Simulation summary

Compound; System; Functional; Remark; Quadrupole coupling C_Q of ¹⁷O [MHz]; Field-gradient asymmetry η
amorphous InGaZnO4; "O atom (bonded to 1 Ga and 3 Zn; to 1 Ga and 2 Zn without the defect; 3.44 Å from the defect) at interstitial H (charge -1; as a hydroxyl; nearest metals Zn at 2.4 Å, Zn at 2.5 Å, Zn at 2.6 Å, In at 2.6 Å and Ga at 2.8 Å)"; DFT (r2SCAN); "such values missed their lab check; a learned potential made the glass; it may ionize in a larger cell; metals trap two of the electrons, and in HSE06 such forms are almost never as stable as charge +1"; -3.72; 0.62